We ran PBEsol on HSE06 geometries on a pair made of the nitrogen interstitial and substitutional tantalum on the hafnium site in baddeleyite-type hafnia (charge +1, spin 1/2, about C1 symmetry, nucleus: O with 4 Hf at 2.13 to 2.29 Å, 2.79 Å from the atom with the most spin) (remark: this charge is never the stable one) and found that its ¹⁷O hyperfine coupling (A$_{xx}$ + A$_{yy}$ + A$_{zz}$)/3 is -5.18 MHz, its ¹⁷O anisotropic HFCC A$_{aniso}$ (A∥ = A$_{iso}$ + 2A_aniso) is -2.35 MHz, its ¹⁷O quadrupolar coupling constant C$_{Q}$ is -0.77 MHz and its site spin magnetisation (Voronoi-cell integration) is 0.014 electrons.
We ran HSE06 on a pair made of substitutional magnesium on the zirconium site and substitutional germanium on the zirconium site in m-zirconium dioxide (charge -1, spin 1/2, about C1 symmetry, nucleus: O with 3 Zr at 2.12 to 2.16 Å and 1 O at 2.14 Å, 2.14 Å from the atom with the most spin) (remark: this charge is never the stable one) and found that its ¹⁷O hyperfine coupling (A$_{xx}$ + A$_{yy}$ + A$_{zz}$)/3 is -71.3 MHz, its ¹⁷O anisotropic HFCC A$_{aniso}$ (A∥ = A$_{iso}$ + 2A_aniso) is -65.9 MHz, its ¹⁷O quadrupolar coupling constant C$_{Q}$ is -5.37 MHz, its η$_{Q}$ is 0.26, its site spin magnetisation (Voronoi-cell integration) is 0.398 electrons and its site-projected net spin of s character (PAW sphere) is 0.011 electrons.